Compound & Symmetry & System & Functional & Remark & Result \\
\hline
TiSi (titanium silicide) & Cmmm, no. 65 & neutral Si antisite on the Ti site, 32-atom cell & DFT (PBE) & - & average outward displacement of the defect's nearest neighbors -0.014 angstrom; greatest distance moved by any host atom 0.207 angstrom \\
L1₂-ordered AgPt3 & - & - & RPBE & doubtful: it includes the strain energy of another functional's geometry & formation enthalpy 0.08 eV per atom \\
CsMgCl3 & R-3m & - & DFT (PBEsol) & - & volume per atom 26.8 Å^3/atom \\
Sr2ZrTiO6 & I4/m & N substituting for O (6-fold site), 4.17% N & r2SCAN meta-GGA & - & lattice parameter a 5.653 angstrom; unit-cell parameter c 8.150 angstrom; ⟨d⟩ from the doped site to its 2 NNs 2.057 angstrom; relative change in volume per atom 0.546 % \\
SnGe3Si2N8 & Pm, no. 6 & substitutional Al impurity at the Si site (site 1 of 2), 1 in 4 & DFT (PBEsol) & doubtful: the moment doesn't fit the electron count, so bands are partly filled on this k-mesh & M_tot per cell 0.671 μ_B; largest single-site spin moment (m_max) 0.165 μ_B \\
SnOS & P213, no. 198 & substitutional Sc impurity at the Sn site, 1 in 8 & DFT (PBEsol) & - & calculated widest gap in the density of states around EF 0.567 eV; calculated HOMO-LUMO energy gap ΔEHL 0.000 eV \\
Pt2SSe2Te & P3m1, no. 156 & - & DFT-LDA & doubtful: it includes the strain energy of another functional's geometry & formation enthalpy -0.33 eV per atom \\
Ga2PSb & - & slab cut parallel to the (11-20) plane, about 8 Å thick ({110} on the underlying cubic axes), with As for the outermost Sb & DFT-LDA & - & E_vac − E_CBM 4.34 eV \\
NbTaS2Se2 & P3m1, no. 156 & - & PBE+D3(BJ) & - & lattice parameter a 3.365 angstrom; unit-cell parameter c 12.27 angstrom \\
Mn2STe & R3m, no. 160 & (11-20) face, 8.3 Å film & DFT (PBEsol) & doubtful & D(E) averaged from about 0.2 eV below to about 0.2 eV above EF 0.308 states/eV per atom; spin polarization near the Fermi level -20.42 % \\
NiAs-type SnCu & P63/mmc & (10-10) surface, 3.5 Å film & DFT (PBE) & - & D(E) averaged from about 0.2 eV below to about 0.2 eV above EF 0.476 states/eV per atom \\
Mn3PdTe4 (manganese palladium telluride) & C2/m, no. 12 & substitutional Cd impurity at the Mn site (next to 2 Mn and 6 Te), 1 in 12 & DFT (PBE) & - & lattice parameter a 14.17 angstrom; lattice parameter b 4.194 angstrom; unit-cell parameter c 7.240 angstrom; ⟨d⟩ from the doped site to its 8 NNs 3.008 angstrom; relative change in volume per atom 1.977 % \\